We ran PBEsol on HSE06 geometries on an In vacancy defect (VIn) in InGaZnO<sub>4</sub> (IGZO) (P2/m) (Ga and Zn ordered in rows, charge -1, spin 1, on the In site with 6 O at a mean 2.19 Å, about C2h symmetry) (remark: this charge is never the stable one) and found that its total spin population on the Ga atoms is -0.01 electrons, its total spin population on the In atoms is -0.02 electrons, its total spin population on the O atoms is 1.90 electrons and its total spin population on the Zn atoms is 0.13 electrons.